Calculated properties

Within LDA, Ti (#139) is found to have a density of electronic states g(E) within roughly 0.4 eV on either side of the Fermi level of 1.906 states/eV per atom.